According to HSEsol, As2Ga5N2P [R3m, #160] has a density of states N(E) averaged over approximately EF ± 0.2 eV of 0.050 states/eV per atom.
At the HSE12 level, ordered MgS0.4Te0.6 [I-4m2, #119] ([110]–[001] shear strain: +5.4%) shows a calculated energy band gap of 3.3 eV.